Computed values

- monoclinic Sr3Ca3Pt3Ag2Au (space group C2, #5), under biaxial strain of -1.2% in the (100) plane: PET-OMat-S (machine-learned potential) min. optical phonon freq. at Γ (imag. as negative) 47.59 1/cm
- trigonal lanthanum yttrium oxide (space group P-3m1, #164), under 7.5 GPa pressure: mBJ calculated band-gap energy 5.08 eV
- AuNi3 (space group Pm-3m): GGA-PBEsol C12 177.6 GPa, C44 112.7 GPa, maximum site-projected spin moment 0.487 Bohr magnetons, polycrystalline Poisson's ratio ν (Hill average) 0.328, v_L (polycrystal) 5.011 km/s, transverse sound velocity v_t of the polycrystalline aggregate 2.537 km/s
- hexagonal platinum monoboride (space group P63/mmc, #194): DFT-LDA near-Fermi-level density of states (DOS, window half-width ≈ 0.2 eV) 0.499 states/eV per atom, mean Fermi speed 5.308 10⁵ m/s
- orthorhombic KNa2H3 (space group Immm, #71): r²SCAN enthalpy of formation -0.26 eV/atom
- rhombohedral Sc2LaAl9 (space group R-3m, #166): HSE near-Fermi-level density of states (DOS, window half-width ≈ 0.4 eV) 0.419 states/eV per atom
- rhombohedral CaHfN2 (space group R-3m, #166): r²SCAN V/N 13.0 A^3/atom
- rhombohedral ordered In0.5Al0.5P0.25Sb0.75 (space group R3m, #160): PET-OMAD-S (machine-learned potential) bulk modulus B 50 GPa
- rhombohedral InGa2B2As5 (space group R3m, #160), under 1.5 GPa pressure: GGA-PBEsol min. optical phonon freq. at Γ (imag. as negative) 30.36 1/cm
- rhombohedral CdGeIn4O8 (space group R3m, #160): GGA-PBEsol C33 144.7 GPa, C44 28.44 GPa, polycrystalline Poisson's ratio ν (Hill average) 0.373, v_L (polycrystal) 5.074 km/s, transverse sound velocity v_t of the polycrystalline aggregate 2.284 km/s, θ_D from elastic constants 319.5 K
- orthorhombic CdHgZn4S2Te4 (space group C222, #21): PET-MAD-S 1.6 (machine-learned potential) V/N 27.3 A^3/atom
- spinel cadmium indate: PBE0 min. optical phonon freq. at Γ (imag. as negative) 89.99 1/cm
- monoclinic Sr2Ca2Cd2P2BiSb (space group Cm, #8): HSE V/N 29.0 A^3/atom
- monoclinic NaTaOCl4 (space group C2, #5), under biaxial strain of -2.4% in the (100) plane: MACE-MPA-0+D3(BJ) (machine-learned potential) V/N 21.9 A^3/atom
- rhombohedral Cu5Ge (space group R32, #155), under biaxial strain of +2.4% in the (0001) plane: WC near-Fermi-level density of states (DOS, window half-width ≈ 0.2 eV) 0.309 states/eV per atom
- cubic V3RuN (space group Pm-3m, #221): PET-MAD-S 1.6 (machine-learned potential) (remark: without LO-TO splitting) highest optical phonon frequency at Γ 741 1/cm